PdCl₂ (C2/m, monoclinic)
functional: optB86b-vdW
theoretical density: 4.22 g/cm3
energy above the convex hull of competing phases: 44 meV per atom
measured: PdCl2 (rhombic, Pnnm): density = 4 g/cm³

AlSbO4 (Pnc2)
functional: DFT (PBE)
theoretical density: 5.63 g/cm3
energy above the convex hull of competing phases: 34 meV per atom
cohesive energy E_c: 5.10 eV per atom

MnCrBr₄ (Fdd2, orthorhombic)
functional: r2SCAN+U+rVV10
theoretical density: 4.46 g/cm3
energy above the convex hull of competing phases: 40 meV per atom

HfO2 (P-3m1)
functional: DFT (PBE)
theoretical density: 6.67 g/cm3
energy above the convex hull of competing phases: 231 meV per atom
cohesive energy E_c: 7.45 eV per atom
measured: HfO2 (monoclinic, P21/c): cohesive energy = 7.81 eV per atom (atomization enthalpy at 298 K, thermochemical cycle); HfO2 (phase not stated): density = 10.108 g/cm³ (X-ray diffraction)

NbRh₃B (Pm-3m, cubic)
functional: r2SCAN meta-GGA
theoretical density: 10.12 g/cm3
energy above the convex hull of competing phases: 264 meV per atom
cohesive energy E_c: 6.09 eV per atom
density of states at the Fermi level: 0.79 per eV per atom

K₂LaNbO₅ (P4/nmm, tetragonal)
functional: r2SCAN meta-GGA
theoretical density: 4.18 g/cm3
cohesive energy E_c: 5.79 eV per atom

CsClF₂ (R-3m, rhombohedral)
functional: r2SCAN+rVV10
theoretical density: 4.08 g/cm3
cohesive energy E_c: 2.90 eV per atom

AgBiSe₂ (P-3m1, trigonal)
functional: r2SCAN+rVV10
theoretical density: 7.96 g/cm3
energy above the convex hull of competing phases: 27 meV per atom
cohesive energy E_c: 3.08 eV per atom
measured: AgBiSe2 (room-temperature phase, hexagonal, P-3m1): density = 7.94 g/cm³ (298 K, X-ray)

HgAu₂S₂ (C2/c, monoclinic)
functional: r2SCAN+rVV10
theoretical density: 8.91 g/cm3
energy above the convex hull of competing phases: 67 meV per atom
cohesive energy E_c: 2.98 eV per atom

La₂GaI₂ (R-3m, rhombohedral)
functional: r2SCAN+D3
theoretical density: 5.39 g/cm3
energy above the convex hull of competing phases: 117 meV per atom
density of states at the Fermi level: 0.48 per eV per atom

Mn2O3 (C2/m)
functional: r2SCAN+U
theoretical density: 4.80 g/cm3
energy above the convex hull of competing phases: 81 meV per atom
measured: Mn2O3 (bixbyite, Tl2O3 type, Ia-3): density = 5.032 g/cm³ (298 K, X-ray density)

RbFeF₃ (Cmmm, orthorhombic)
functional: r2SCAN+U
theoretical density: 4.54 g/cm3
energy above the convex hull of competing phases: 6 meV per atom

Ba₃Er₂O₆ (C2/m, monoclinic)
functional: HSE06 hybrid DFT
theoretical density: 6.87 g/cm3
energy above the convex hull of competing phases: 192 meV per atom

HgTe (Pa-3)
functional: DFT (PBE)
theoretical density: 8.16 g/cm3
energy above the convex hull of competing phases: 80 meV per atom
cohesive energy E_c: 1.39 eV per atom
density of states at the Fermi level: 0.014 per eV per atom
measured: HgTe (F-43m): cohesive energy = 295 kJ/mol, or 1.53 eV per atom (heats of formation); HgTe (zincblende, F-43m): density = 8.12 g/cm³ (calculated from unit cell)

RbCr2F6 (C2/c)
functional: r2SCAN+U
theoretical density: 3.60 g/cm3

KAlSbCl₇ (Cc, monoclinic)
functional: DFT (PBE)
theoretical density: 1.96 g/cm3
energy above the convex hull of competing phases: 11 meV per atom
cohesive energy E_c: 3.15 eV per atom

Li4BeTeBr4 (P3m1)
functional: r2SCAN meta-GGA
theoretical density: 3.75 g/cm3
energy above the convex hull of competing phases: 42 meV per atom
cohesive energy E_c: 3.22 eV per atom

Tl₂WCl₆ (I4/mmm, tetragonal)
functional: r2SCAN meta-GGA
theoretical density: 5.47 g/cm3
cohesive energy E_c: 3.38 eV per atom

Ta₃Ni₅Se (P4/nmm, tetragonal)
functional: r2SCAN+rVV10
theoretical density: 12.02 g/cm3
energy above the convex hull of competing phases: 98 meV per atom
cohesive energy E_c: 6.14 eV per atom
density of states at the Fermi level: 0.55 per eV per atom

Rb₂KCrO₄ (P-1, triclinic)
functional: r2SCAN+U
theoretical density: 3.57 g/cm3
energy above the convex hull of competing phases: 0 meV per atom

LiLa2P2 (P4/nmm)
functional: r2SCAN meta-GGA
theoretical density: 4.82 g/cm3
cohesive energy E_c: 4.70 eV per atom
density of states at the Fermi level: 0.31 per eV per atom

La2MgZn (Fm-3m)
functional: r2SCAN meta-GGA
theoretical density: 5.31 g/cm3
energy above the convex hull of competing phases: 42 meV per atom
cohesive energy E_c: 2.95 eV per atom
density of states at the Fermi level: 0.99 per eV per atom

IrSbP (P2₁2₁2, orthorhombic)
functional: r2SCAN meta-GGA
theoretical density: 10.22 g/cm3
energy above the convex hull of competing phases: 63 meV per atom
cohesive energy E_c: 4.92 eV per atom

Gd₃Sn (Pm-3m, cubic)
functional: r2SCAN meta-GGA
theoretical density: 8.43 g/cm3
cohesive energy E_c: 4.37 eV per atom
density of states at the Fermi level: 0.48 per eV per atom

NiWN₂ (P6₃/mmc, hexagonal), non-spin-polarized
functional: r2SCAN meta-GGA
theoretical density: 12.04 g/cm3
cohesive energy E_c: 5.77 eV per atom
density of states at the Fermi level: 0.221 per eV per atom

BiC₆F₃ (P1, triclinic), non-spin-polarized
functional: r2SCAN+rVV10
theoretical density: 4.94 g/cm3
cohesive energy E_c: 6.17 eV per atom
density of states at the Fermi level: 0.01 per eV per atom

SrIr₃Ga₂ (P6/mmm, hexagonal)
functional: r2SCAN meta-GGA
theoretical density: 12.55 g/cm3
energy above the convex hull of competing phases: 12 meV per atom
cohesive energy E_c: 5.36 eV per atom
density of states at the Fermi level: 0.55 per eV per atom

Y₂Mn₃Fe (R-3m, rhombohedral)
functional: r2SCAN meta-GGA
theoretical density: 5.70 g/cm3
energy above the convex hull of competing phases: 85 meV per atom
cohesive energy E_c: 3.75 eV per atom
density of states at the Fermi level: 0.88 per eV per atom

Na₂RhTiO₆ (R3, rhombohedral)
functional: r2SCAN meta-GGA
theoretical density: 4.04 g/cm3
energy above the convex hull of competing phases: 89 meV per atom
cohesive energy E_c: 4.73 eV per atom

Li2MoAl (P4/nmm)
functional: r2SCAN meta-GGA
theoretical density: 3.28 g/cm3
energy above the convex hull of competing phases: 65 meV per atom
cohesive energy E_c: 3.20 eV per atom
density of states at the Fermi level: 0.49 per eV per atom

CaPt (Pnma, orthorhombic)
functional: r2SCAN meta-GGA
theoretical density: 8.56 g/cm3
energy above the convex hull of competing phases: 35 meV per atom
cohesive energy E_c: 4.82 eV per atom
density of states at the Fermi level: 0.03 per eV per atom

monoclinic Y2O3 (C2/m)
functional: r2SCAN meta-GGA
theoretical density: 5.45 g/cm3
energy above the convex hull of competing phases: 34 meV per atom
cohesive energy E_c: 7.19 eV per atom
measured: density = 5.43 g/cm³ (monoclinic); Y2O3 (cubic, Ia-3): cohesive energy = 7.27 eV per atom (atomization enthalpy at 298 K, thermochemical cycle)